First-principles data

clean TiN(100) slab, C atom (in C10H24N3W; bonded to N and 3 C; one of 2 alike) of the adsorbed product of the step W(NtBu)2(NMe2)2 → W(NtBu)2(NMe2)* + NMe2*, coverage = 0.86/nm2; r2SCAN on r2SCAN+rVV10 geometries (remark: the product may have lower forms; the hole is probably overscreened in this small cell; a charge-transfer final state, so the main line may lie higher); Bader charge of C (with the core hole, counting its charge): -0.64 e; adsorbate's gain of Bader electrons with the core hole (which overstates the charge transfer): 0.73
vitreous Ta3N5, reaction Ta-N + CH3OH → Ta-OCH3 + H-N of one molecule with one Ta-N bond, at one 1.91 Å bond selected for low product energy, attacked Ta coordinated by 6 N, leaving N by 3 Ta, Ta–N–Ta angles of 95° and 112° to the breaking bond; r2SCAN+rVV10 (remark: a learned potential made the glass; other bonds change too; the molecule falls apart with no barrier; the attacked bond doesn't fully break); zero-point correction to the reaction energy (from the free gas and the empty glass): 0.13 eV